Computed values

Within optB88-vdW//rev-vdW-DF2, the reaction dmap* → CH3N(CH3)CHCH(CH3)O* + H* on Si-terminated NiSi2(111) (dmap: 1-dimethylamino-2-propoxide) (remark: not checked against measurements) is found to have a reaction energy (each species adsorbed separately) of 0.56 eV.
the reaction AlBr2Cl* → AlBrCl* + Br* on Al-terminated Al3Ta(110) was studied in RPBE//rev-vdW-DF2 (remark: this method puts whole depositions too far uphill), where its reaction energy (each species adsorbed separately) equals 0.26 eV.
The reaction O-H* + Ru(EtCp)2 → O-Ru(EtCp)* + EtCpH (Ru(EtCp)2 = bis(ethylcyclopentadienyl)ruthenium) at a full inhibitor layer of acetylacetone (enol) (bound by Hacac + OH* → C5H7O2* + H2O; 3.3 per nm²), less one molecule per cell, on amorphous HfO2 with 6.7×10¹⁴ OH/cm² (cell footprint 1.19 nm²) was studied in HSE06-D3(BJ)//r²SCAN+rVV10 (remark: not checked against measurements; one patch of a glass that a learned potential made), where its reaction energy (from the separated reactants to the adsorbed products) equals 1.91 eV.
SiHOCH3* → CH3O* + SiH* on Si-terminated NbSi2(10-12) was studied in optB88-vdW//rev-vdW-DF2 (remark: not checked against measurements; the surface itself rearranges), where its reaction energy (each species adsorbed separately) equals -0.40 eV.
Within rev-vdW-DF2, the conversion of adsorbed CH3C and adsorbed oxygen into adsorbed CH2C and adsorbed OH on Ru(10-11) (remark: not checked against measurements) is found to have a reaction energy (each species adsorbed separately) of 0.64 eV.
Within rev-vdW-DF2, Al(CH2CHCH2)I2* → Al(CH2CHCH2)I* + I* on Al/Ni-terminated NiAl(110) (remark: this method puts whole depositions too far uphill; a bond is so stretched that an adsorbate may be little more than its pieces) is found to have a reaction energy (each species adsorbed separately) of -0.08 eV.
The etch step *RhCl + *Cl → RhCl2(g) (the Rh is an adatom, and takes Cl from the terrace) on Cl-covered Rh(111) (6.0 Cl atoms per nm² on the terrace) (simulation cell with a 0.99 nm² cross-section parallel to the surface) was studied in RPBE//r²SCAN+rVV10 (remark: not checked against measurements; another form of the site takes a further ligand with no barrier; its electronic state is in doubt; r2SCAN+rVV10's magnetism here may be an artefact), where its reaction energy (to the adsorbed product in its lowest form found) equals -0.62 eV.
the reaction C2H5* + O* → CH3CH* + OH* on Ir(211) was studied in rev-vdW-DF2 (remark: not checked against measurements), where its reaction energy (each species adsorbed separately) equals -0.23 eV.
The reaction C4H11OSi* + H2 → SiMe3(OMe) + H* at a full inhibitor layer of methoxytrimethylsilane (bound by SiMe3(OMe) → SiC4H11O* + ½ H2; 2.6 per nm²) on bare Mo(110) surface (cell footprint 1.54 nm²) was studied in rev-vdW-DF2//r²SCAN+rVV10 (remark: r2SCAN+rVV10 missed its lab check on layers' densities and losses), where its reaction energy (from the separated reactants to the adsorbed products) equals -0.40 eV, its reaction energy (from the separated reactants to the separated products) equals 0.34 eV and its desorption energy of the gaseous product equals 0.74 eV.
Within RPBE//rev-vdW-DF2, the elementary step CH3CH2CH3* + * → CH3CH2CH2* + H* on tetragonal MoSi2(112) with Si termination (remark: not checked against measurements) is found to have a reaction energy (each species adsorbed separately) of -0.58 eV.
Within rev-vdW-DF2//r²SCAN+rVV10, the reaction O-H* + RuCpEt(CO)2 → O-Ru(C5H5)(CO)2* + C2H6 (RuCpEt(CO)2 = dicarbonyl(cyclopentadienyl)(ethyl)ruthenium) at a full inhibitor layer of bis(dimethylamino)dimethylsilane (bound by SiMe2(NMe2)2 + H* → SiC4H12N* + C2H7N; 0.7 per nm²) on methylated a-SiO2 (SiOCH model) with 2.8 Si-CH3 and 1.4 OH per nm² (cell footprint 1.45 nm²) (remark: not checked against measurements; one patch of a glass that a learned potential made; the slab may have a lower form) is found to have a reaction energy (from the separated reactants to the adsorbed products) of -0.10 eV.
Within r²SCAN+rVV10, the reaction SiH3(NiPr2) → SiH2(NiPr2)* + H* (SiH3(NiPr2) = (diisopropylamino)silane) on bare Cu(111) surface (cell footprint 0.88 nm²) (remark: not checked against measurements) is found to have a reaction energy (from the separated reactants to the adsorbed products, with the surface annealed) of -1.70 eV.
The reaction N-H* + N-GaMe2* → (N)2GaMe* + CH4 (later ligand exchange; following N-H* + GaMe3 → N-GaMe2* + CH4; the grafted Ga is bonded to one N and one NH2 of the surface) on GaN(10-10) surface terminated by one NH2 per top-layer Ga and one H per top-layer N (cell cross-section 0.99 nm² parallel to the surface) was studied in RPBE//r²SCAN+rVV10 (remark: not checked against measurements; other bonds change too), where its reaction energy (to the separated products) equals 0.00 eV, its reaction energy (to the adsorbed products, before desorption) equals 0.11 eV and its desorption energy of the gaseous product equals -0.11 eV.
Within rev-vdW-DF2//r²SCAN+rVV10, the reaction HfCl4 → HfCl3* + Cl* at a full inhibitor layer of pyridine (bound by pyridine → C5H4N* + ½ H2; 4.5 per nm²) on clean (100)-oriented TiN surface (cell footprint 1.78 nm²) (remark: not checked against measurements; other bonds change too; the inhibitors move aside, over an unknown barrier) is found to have a reaction energy (from the separated reactants to the adsorbed products) of 0.31 eV.
Within RPBE//rev-vdW-DF2, the dissociation of adsorbed MoO(NH2)Cl into adsorbed MoO(NH2) and Cl on Mo/N-terminated β-Mo2N(001) (remark: this method puts whole depositions too far uphill) is found to have a reaction energy (each species adsorbed separately) of -0.19 eV.
Within RPBE//rev-vdW-DF2, Al(CH3)ClF* → AlClF* + CH3* on Al-terminated Al3Ti(110) (remark: this method puts whole depositions too far uphill) is found to have a reaction energy (each species adsorbed separately) of 0.34 eV.
the reaction CH3NCH2* → CH3N* + CH2* on Ni/Si-terminated NiSi(111) was studied in r²SCAN+rVV10//rev-vdW-DF2 (remark: not checked against measurements), where its reaction energy (each species adsorbed separately) equals -0.36 eV.
the decomposition of adsorbed Ta(NH3)Cl3 to adsorbed Ta(NH3)Cl2 and adsorbed Cl on the nitrogen-terminated (10-11) face of ε-TaN was studied in r²SCAN+rVV10//rev-vdW-DF2 (remark: this method puts whole depositions too far uphill), where its reaction energy (each species adsorbed separately) equals -0.55 eV.
Within RPBE//rev-vdW-DF2, the reaction CH3NH* → CH2NH* + H* on Si-terminated ZrSi2(021) (axes c < a < b) (remark: not checked against measurements) is found to have a reaction energy (each species adsorbed separately) of 0.65 eV.
Within rev-vdW-DF2, the reaction Ru(Me-amd)* + H* → Ru* + HMe-amd* on Al-terminated RuAl(100) (HMe-amd: N,N'-dimethylacetamidine, Me-amd: N,N'-dimethylacetamidinate) (remark: this method puts whole depositions too far uphill) is found to have a reaction energy (each species adsorbed separately) of -0.15 eV.
CHNH* → HCN* + H* on the Al-terminated θ-CuAl2(001) surface was studied in RPBE//rev-vdW-DF2 (remark: not checked against measurements; the surface itself rearranges), where its reaction energy (each species adsorbed separately) equals 0.63 eV.
Within rev-vdW-DF2//r²SCAN+rVV10, the reaction Si-H* + HfCl4 → Si-HfCl3* + HCl on Si(100)-(2×1), with one H on each dimer atom (1.18 nm² cell) (remark: not checked against measurements) is found to have a reaction energy (from the separated reactants to the adsorbed products) of 1.01 eV, a reaction energy (from the separated reactants to the separated products) of 1.35 eV and a desorption energy of the gaseous product of 0.34 eV.
the reaction Ni(CH2CHCH)(Cp)* → Ni(Cp)* + CH2CHCH* on Ni-terminated δ-Ni2Si(100) (axes b < a < c) was studied in rev-vdW-DF2 (remark: this method puts whole depositions too far uphill), where its reaction energy (each species adsorbed separately) equals 0.05 eV.
the elementary step C2H4* → 2CH2* on silicon-terminated IrSi(011) (indexed with b < a < c) was studied in r²SCAN+rVV10//rev-vdW-DF2 (remark: not checked against measurements), where its reaction energy (each species adsorbed separately) equals 0.03 eV.
Within PBE0-D3(BJ) on r²SCAN+rVV10 geometries, the reaction Si-C + H2 → Si-H + H-C of one molecule with one Si-C bond in a-SiBCN (8 at.% H, Si28B24N54C8H10 supercell) (single typical site: bond length 1.96 Å, Si under attack with 3 N and 1 C neighbors, departing C with 1 B and 3 Si neighbors and angles to the bond of 80°, 108° and 134°) (remark: the same calculation in r2SCAN+rVV10 missed its lab check on reaction energies; the glass is a bond-switching model; other bonds change too; this glass's gap and easiest reactions may be those of defects) is found to have a reaction energy (from the free gas and the empty glass, negative if favourable) of 0.31 eV.
Within RPBE//r²SCAN+rVV10, the etch step (*Ge)(*GeF)(*Si)SiF → the surface without it + SiF2(g) (SiF2 leaving, with its neighbour's F) on Si0.5Ge0.5(100)-(2×1), with one F on each dimer atom (1.22 nm² cell, Si site starting with bonds of 1.59 Å to F, 2.36 Å to another Si, and 2.39 and 2.47 Å to Ge) (remark: not checked against measurements; one random arrangement of the alloy) is found to have a reaction energy (to the separated products, at the best site found) of 1.98 eV.
the elementary step WF5* + * → WF4* + F* on tetragonal WSi2(112) with Si termination was studied in optB88-vdW//rev-vdW-DF2 (remark: this method puts whole depositions too far uphill), where its reaction energy (each species adsorbed separately) equals -0.77 eV.
The reaction C6H4N3* + H2O → benzotriazole + OH* at a full inhibitor layer of benzotriazole (bound by benzotriazole + NH2* → C6H4N3* + NH3; 3.4 per nm²) on a-Si3N4 with 4.3 NH2/nm² and 4.3 NH/nm² (cell footprint 1.16 nm²) was studied in HSE06-D3(BJ)//r²SCAN+rVV10 (remark: r2SCAN+rVV10 missed its lab check on layers' densities and losses; its edge-sharing tetrahedra may be unusually reactive; one patch of a glass that a learned potential made; the slab has a lower form), where its reaction energy (from the separated reactants to the adsorbed products) equals -0.65 eV, its reaction energy (from the separated reactants to the separated products) equals -0.17 eV and its desorption energy of the gaseous product equals 0.49 eV.
The reaction Mo(NtBu)2(NMe2)2 → Mo(NtBu)(NMe2)2* + NtBu* (Mo(NtBu)2(NMe2)2 = bis(tert-butylimido)bis(dimethylamido)molybdenum) at a full inhibitor layer of aniline (bound by aniline → C6H6N* + ½ H2; 2.0 per nm²) on bare W(110) surface (cell footprint 1.48 nm²) was studied in r²SCAN+rVV10 (remark: not checked against measurements), where its reaction energy (from the separated reactants to the adsorbed products) equals -1.29 eV.
Within r²SCAN+rVV10//rev-vdW-DF2, Me-amd* + SiH2* formation from SiH2N(C(CH3)(NCH3))(CH3)* on a (111)-oriented Ni surface (Me-amd: N,N'-dimethylacetamidinate) (remark: not checked against measurements) is found to have a reaction energy (each species adsorbed separately) of -0.04 eV.
Within optB88-vdW//rev-vdW-DF2, CH3N(CH)CH2CN(CH2)CH3* → CH3N(CH)CH2CN(CH)CH3* + H* on Co(0001) (remark: not checked against measurements) is found to have a reaction energy (each species adsorbed separately) of -0.21 eV.
H scission step SiH3OC(CH3)(CHC(CH3)(O))* → SiH2OC(CH3)(CHC(CH3)(O))* + H* on the Si termination of CoSi2(111) was studied in r²SCAN+rVV10//rev-vdW-DF2 (remark: not checked against measurements; a lower, chelated state may have been missed), where its reaction energy (each species adsorbed separately) equals -1.53 eV.